Simulation summary

TM gives ReO3-type CaZrF₆ a calculated minimum direct energy gap of 6.977 eV.